AFQMC on cohesion (against r2SCAN) run on monoclinic AgAsO2 in P21 finished: ΔE_coh (AFQMC − DFT) = 0.01 eV atom⁻¹
r²SCAN run on rhombohedral Fe8Al in R-3 finished: calculated bandgap = 0.00 eV
r2SCAN+rVV10 run on orthorhombic VSe5 in Cmcm finished: ΔEf = -0.42 eV atom⁻¹
G0W0 with the Bethe-Salpeter equation (from r2SCAN) run on C16H15N3 in P-1 finished: calculated optical band gap (G0W0-BSE) = 3.14 eV, lowest direct exciton energy (G0W0+BSE) = 3.14 eV, calculated Eb of the optical-gap exciton = 1.15 eV, lowest singlet exciton binding energy based on G0W0 quasiparticle energies = 1.15 eV